Simulation summary

formula; case; theory; remark; result
hydrogen-terminated germanium (110) with one Ge-H bond per top-layer atom; etch step (*Ge)(*GeH)2Ge• + CF3I(g) → (*Ge)(*GeH)2GeI + CF3(g) (the dangling bond taking I from CF3I), 1.36 nm² surface cell; HSE06-D3(BJ)//r2SCAN+rVV10 with a ωB97M-V cluster correction; not checked against measurements; "adsorption energy ΔE_ads of the unreacted species (more negative = more strongly bound) -0.29 eV; ΔE_rxn with reactants and products at infinite separation -0.38 eV; reaction energy before product desorption (relative to isolated reactants) -0.50 eV; desorption energy E_des of the volatile product 0.12 eV"
hydroxylated α-cristobalite SiO2(101) (4.9 OH/nm², single silanols); etch step (*O)3Si(NH2) + HCl(g) → (*O)2SiCl(NH2) + *OH (HCl breaking the Si-O back bond), 1.63 nm² surface cell; RPBE//r2SCAN+rVV10; "not checked against measurements; a proton is already shared or passed in the adsorbed state"; adsorption energy ΔE_ads of the unreacted species (more negative = more strongly bound) -0.48 eV
(0001) surface of LaF3; ligand transfer F* + ZrCl4 → Cl* + ZrFCl3, which hands Cl to a top La atom (originally bonded to 9 F), 1.33 nm² surface cell; ωB97M-V//r2SCAN+rVV10; not checked against measurements; "adsorption energy E_ads prior to reaction, with negative values for exothermic adsorption -2.23 eV; ΔE (separated reactants → separated products) -0.44 eV; ΔE from separated reactants to adsorbed products, prior to desorption -2.28 eV; desorption energy of the product molecule 1.84 eV"
β-Si3N4(0001) with mixed NH2 (6.0 per nm²) and NH (6.0 per nm²) termination; reaction N-H* + HfBr4 → N-HfBr3* + HBr (first ligand exchange), 1.50 nm² surface cell; r2SCAN+rVV10; not checked against measurements; E_ads of the unreacted molecule (negative = bound) -1.23 eV
Si(100)-(2×1), with one H on each dimer atom; etch step Br2(g) → Br (held as an anion, near the surface but with no covalent bond to it) + Br (on a further Si and its neighbour Si), with the surface's Si-Si parted (the first reaction of Br2 near the Si-Si dimer bond of (*Si)2(*SiH)SiBr), 1.18 nm² cell; RPBE//r2SCAN+rVV10; not checked against measurements; "adsorption energy ΔE_ads of the unreacted species (more negative = more strongly bound) 0.10 eV; ΔE (separated reactants → product) 0.76 eV"
clean (110)-oriented InAs surface; "reaction NH3(g) → NH2* + H* (dissociative adsorption; NH2 goes to the In atom and H to the As atom) at two bonded surface atoms (bare In and bare As), 1.57 nm² surface cell"; r2SCAN+rVV10; not checked against measurements; "E_ads of the unreacted molecule (negative = bound) -1.16 eV; reaction energy ΔE, separated reactants → product 0.54 eV"
hydroxylated monoclinic-phase HfO2 (-111), OH site density 2.3 per nm² terminal plus 2.3 per nm² bridging; reaction O-H* + W(NtBu)2(NMe2)2 → O-W(NtBu)2(NMe2)* + HNMe2 (first ligand exchange), 1.31 nm² surface cell; rev-vdW-DF2//r2SCAN+rVV10; not checked against measurements; "E_ads of the unreacted molecule (negative = bound) -1.42 eV; energy of the separated products relative to the separated reactants -0.52 eV; ΔE_rxn from the separated reactants to the separated products, at the most favourable site found -2.21 eV; energy of the adsorbed products relative to the separated reactants, before desorption -1.34 eV; desorption energy E_des (gaseous product) 0.82 eV"
clean GaAs(111)B-2×2; reaction PH2C(CH3)3(g) → PHC(CH3)3* + H* (dissociative adsorption) at two atoms of one trimer (bare As and bare As), 1.66 nm² cell; r2SCAN+rVV10; not checked against measurements; "E_ads of the unreacted molecule (negative = bound) -0.42 eV; reaction energy ΔE, separated reactants → product -0.02 eV"
bare α-Al2O3(0001); reaction Ta(NtBu)(NEt2)3 → Ta(NtBu)(NEt2)2* + NEt2* (dissociative adsorption), 1.37 nm² supercell; HSE06-D3(BJ)//r2SCAN+rVV10; not checked against measurements; "binding energy of the reactant to the surface (negative if bound) -4.53 eV; product energy relative to the isolated reactants -3.98 eV; E_product − E_separated reactants at the lowest-energy site found -4.97 eV"
clean (10-10)-oriented GaN surface; "reaction CBr4(g) → CBr3* + Br* (dissociative adsorption; CBr3 goes to the Ga atom and Br to the N atom) at two bonded surface atoms (bare Ga and bare N), 1.32 nm² surface cell"; HSE06-D3(BJ)//r2SCAN+rVV10; not checked against measurements; "E_ads of the unreacted molecule (negative = bound) -1.24 eV; reaction energy ΔE, separated reactants → product -1.90 eV"
H/Si0.5Ge0.5(100)-(2×1) with 1 H on every dimer atom; reaction Si-H* + SiH2(NEt2)2 → Si-SiH2(NEt2)* + HNEt2 (ligand exchange on a hydrogen-ended surface), 1.22 nm² surface cell; ωB97M-V//r2SCAN+rVV10; "not checked against measurements; one random arrangement of the alloy"; "E_ads of the unreacted molecule (negative = bound) -0.80 eV; energy of the separated products relative to the separated reactants 0.09 eV"
AlN(10-10), with one OH on each top Al and one H on each top N; etch step *NH + HF(g) → F (on 1 Al) + *NH-H (HF splitting its H-F bond), 0.93 nm² cell; RPBE//r2SCAN+rVV10; "not checked against measurements; the surface is metastable, as it has a lower form"; "adsorption energy E_ads prior to reaction, with negative values for exothermic adsorption -0.41 eV; ΔE_rxn (separated reactants → product) 1.49 eV"
InN (0001) growth surface, 2×2, with N adatoms and H surface coverage; "reaction SiH4(g) + H* → SiH3* + H2(g) (exchange with a surface group; the molecule's Si atom gives one of its own H atoms to the leaving group, and takes the surface's) at a surface N adatom, 1.30 nm² surface cell"; r2SCAN+rVV10; not checked against measurements; "E_ads of the unreacted molecule (negative = bound) -0.33 eV; energy of the separated products relative to the separated reactants -0.40 eV; energy of the adsorbed products relative to the separated reactants, before desorption -0.46 eV; desorption energy E_des (gaseous product) 0.07 eV"
pristine TiO2-terminated (001) facet of SrTiO3 in its tetragonal phase; etch step CH2F2(g) → CH2F (on 1 O and 1 Ti) + F (on 1 Ti) (CH2F2 breaking its C-F bond), 1.21 nm² surface cell; ωB97M-V//r2SCAN+rVV10; not checked against measurements; "adsorption energy E_ads prior to reaction, with negative values for exothermic adsorption -0.68 eV; ΔE_rxn (separated reactants → product) -2.36 eV"